Task: estimate the DFT (r2SCAN) result for intermetallic Y2Ni4Al3 (Cmce, #64).
Answer: interband ε2 (3 eV) 11 and interband ε2 (5 eV) 7.2

Q: What does DFT (r2SCAN) give for CaLa2Cu (Cmcm)?
A: The interband ε2 (0.5 eV) is 62, the interband ε2 (0.75 eV) is 49, the interband ε2 (1 eV) is 37, the interband ε2 (1.25 eV) is 31, the interband ε2 (1.5 eV) is 27 and the interband ε2 (2 eV) is 19.

Q: What does DFT (r2SCAN) give for MgZrGe (magnesium zirconium germanide) (Pnma, #62)?
A: The interband ε2 (3 eV) is 17 and the interband ε2 (5 eV) is 12.

Q: What does DFT (r2SCAN) give for intermetallic BaCa3Rh (Imm2, #44)?
A: The interband ε2 (3 eV) is 5.8 and the interband ε2 (5 eV) is 2.5.